According to r2SCAN+rVV10, Ba4O3 (P63/mmc) has a volume per atom of 24.8 A^3/atom.
At the Boltzmann equation in r2SCAN, with Zn's mass set to 24.3 level, MgZnSi2N4 (P21) (temperature: 300, grain: 20, mass of: Zn, mass: 24.3) shows an off-diagonal share of the phonon thermal conductivity at 300 K from r2SCAN Boltzmann transport with one atomic species assigned a different mass of 0.47 %, a 4-phonon to total scattering rate ratio τ<sub>4ph</sub>⁻¹/τ<sub>tot</sub>⁻¹ for heat-carrying modes with one element's mass rescaled (phonon BTE, r2SCAN, 300 K) of 2.2 %, a Λ<sub>50</sub> at 300 K (phonon BTE, r2SCAN, mass of one element changed) of 261.7 nm, a κ<sub>L</sub> along a at 300 K (BTE, r2SCAN, one element's mass modified) of 61.29 W/(m K), a κ<sub>l</sub>,b (300 K, BTE, r2SCAN, mass substitution on one element) of 64.83 W/(m K) and a κ<sub>L</sub> along c at 300 K (r2SCAN BTE, mass of one atomic species changed) of 60.67 W/(m K).
At the Meep, on r2SCAN level, SrBi2SnS5 (P3m1) (gap: own, wavelength: 365, period: 100, width: 30, height: 150) shows a polarization extinction ratio (PER) of the wire grid at 365 nm of 49.3 dB and a pass-axis transmittance of the wire grid at 365 nm of 59 %.
At the r2SCAN+rVV10 level, Sc<sub>3</sub>AsSeS (P3m1) shows a B<sub>0</sub> of 96 GPa.
At the Boltzmann equation in r2SCAN level, PbK<sub>4</sub>Ge<sub>3</sub> (P-43n) (temperature: 300) shows an isotropic average of the lattice thermal conductivity tensor at 300 K (Boltzmann transport, r2SCAN meta-GGA) of 0.28 W/(m K), a lowest directional κ<sub>L</sub> at 300 K (r2SCAN, phonon BTE) of 0.28 W/(m K), a ratio of largest to smallest principal lattice thermal conductivity at 300 K from the phonon Boltzmann equation at the r²SCAN level of 1.00, a mode-averaged phonon linewidth normalized by frequency at 300 K with the r2SCAN meta-GGA of 5.7 % and a wave-like tunneling fraction of the lattice thermal conductivity at 300 K calculated with r2SCAN of 48 %.
According to r2SCAN+DMFT at 600 K with U = 7.5 eV, J = 0.82 eV and a fixed double counting, paramagnetic, with an assumed rate for phonons, Mn2NiAl2B2 (Cmmm) (u: 7.5, j: 0.82, double counting: fixed, bands: r2scan, kelvin: 600) (remark: with mostly assumed scattering) has a DMFT-calculated dc resistivity in the PM phase at 600 K of 86 micro-ohm cm.
According to DFT-r2SCAN, Os<sub>7</sub>V<sub>2</sub>C (P-3m1) has a volume per atom of 12.9 A^3/atom.
According to DFT-r2SCAN, TaLi<sub>6</sub>Se<sub>4</sub>Br<sub>3</sub> (R3) has a volume per atom of 25.1 A^3/atom.
At the DFT-PBEsol level, ThSi2-type yttrium disilicide shows a density of 4.30 g/cm3, a formation energy ΔE<sub>cp</sub> relative to the most competing phases of 67 meV per atom and an electronic density of states at the Fermi level N(E<sub>F</sub>) of 0.45 per eV per atom. As measured, it has a density of 4.39 g/cm³ (tetragonal, theoretical density).
At the r2SCANh, of the electrons alone, at long wavelengths level, TiNaOF<sub>3</sub> (Ama2) shows an optical anisotropy Δn of 0.292 and a refractive index of 1.604.
At the DFT-r2SCAN level, the H<sub>i</sub> defect in WScB<sub>4</sub> (Pbam) shows an effective volume of one added hydrogen atom of 2.0 Å3 and a M<sub>tot</sub>(host cell + one H atom) − M<sub>tot</sub>(host cell) of 0.00 μB.
According to DFT-r2SCAN, the (11-20) Pt<sub>2</sub>Os<sub>6</sub>CaSrSb<sub>24</sub> surface (R-3) (remark: may be polar) has a surface formation energy of 1.12 J/m^2.